DFT results

MS1 run on Sn4Ge4SeSTe6 [P-1] (remark: doubtful: it includes the strain energy of another functional's geometry) finished: formation energy = -0.1 eV per atom